DFT results

HSE06 gives Cs₃Ag₂I (P4/mmm) (-1.5% strain applied along the [100] axis) a lattice constant c of 13.90 Å, a density of 4.231 g/cm³, a mean distance to the nearest neighbour of 3.960 Å, a shortest distance from Ag to its first shell of neighbours of 3.947 Å, a longest distance from Ag to its first shell of neighbours of 4.688 Å and a mean transverse strain of 0.259 %.